Relaxed structures from a DFT study of the reaction WF6* → WF5* + F* on Si-terminated tetragonal WSi2(112) precovered with 6.4 Cl per nm²

They can include metastable forms and reference structures, such as a clean host or a free molecule. Learned potentials proposed many of the starting structures, and made any amorphous part.

A slab (Cl8Si60W24), relaxed in rev-vdW-DF2 with the first 48 atoms held:
92
Lattice="12.8777 0 0 -3.2607 9.6582 0 0 0 27.5" pbc="T T F"
Si 3.079 3.092 6
Si 9.518 3.092 6
Si -0.154 6.311 6
Si 6.285 6.311 6
Si 3.051 9.531 6
Si 9.49 9.531 6
Si 5.51 2.3 6.67
Si 11.949 2.3 6.67
Si 2.276 5.519 6.67
Si 8.715 5.519 6.67
Si -0.957 8.739 6.67
Si 5.482 8.739 6.67
W 1.479 1.485 7.322
W 7.918 1.485 7.322
W 4.685 4.705 7.322
W 11.124 4.705 7.322
W 1.451 7.924 7.322
W 7.89 7.924 7.322
Si 3.887 0.671 7.973
Si 10.326 0.671 7.973
Si 0.654 3.89 7.973
Si 7.093 3.89 7.973
Si 3.86 7.109 7.973
Si 10.299 7.109 7.973
Si 3.085 3.098 8.643
Si 9.524 3.098 8.643
Si -0.148 6.317 8.643
Si 6.29 6.317 8.643
Si 3.057 9.537 8.643
Si 9.496 9.537 8.643
W 5.493 2.283 9.294
W 11.932 2.283 9.294
W 2.26 5.503 9.294
W 8.699 5.503 9.294
W -0.973 8.722 9.294
W 5.465 8.722 9.294
Si 1.462 1.468 9.946
Si 7.901 1.468 9.946
Si 4.668 4.688 9.946
Si 11.107 4.688 9.946
Si 1.435 7.907 9.946
Si 7.874 7.907 9.946
Si 3.893 0.676 10.616
Si 10.332 0.676 10.616
Si 0.66 3.896 10.616
Si 7.099 3.896 10.616
Si 3.866 7.115 10.616
Si 10.304 7.115 10.616
W 3.09 3.087 11.256
W 9.529 3.087 11.256
W -0.164 6.314 11.279
W 6.275 6.314 11.279
W 3.042 9.529 11.253
W 9.481 9.528 11.253
Si 5.507 2.299 11.876
Si 11.946 2.298 11.877
Si 2.273 5.517 11.876
Si 8.712 5.518 11.876
Si -0.962 8.72 12.02
Si 5.477 8.72 12.02
Si 1.434 7.937 12.725
Si 7.872 7.936 12.725
Si 1.477 1.446 12.757
Si 7.915 1.445 12.759
Si 4.691 4.676 12.77
Si 11.129 4.675 12.773
W 0.68 3.893 13.126
W 7.119 3.894 13.127
W 3.943 0.737 13.175
W 10.381 0.736 13.175
W 3.839 7.111 13.175
W 10.278 7.112 13.176
Si 3.064 3.055 13.832
Si 9.502 3.052 13.833
Si 3.059 9.491 13.834
Si 9.497 9.49 13.833
Si -0.027 6.216 13.854
Si 6.409 6.218 13.856
Si -0.67 2.2 14.481
Si 5.763 2.206 14.48
Si 2.474 5.391 14.511
Si 8.91 5.393 14.512
Si -1.325 7.753 15.146
Si 5.109 7.759 15.145
Cl -0.118 9.567 15.452
Cl 6.323 9.569 15.453
Cl 5.68 2.213 16.571
Cl 12.124 2.207 16.572
Cl 2.211 5.261 16.582
Cl 8.656 5.257 16.584
Cl -1.432 7.235 17.132
Cl 4.988 7.25 17.132
